Calculated properties

Within r²SCAN, the (110) facet of YRuRhSn (F-43m) (9.2 Å film) is found to have a DOS within ~0.2 eV of E_F of 0.552 states/eV per atom.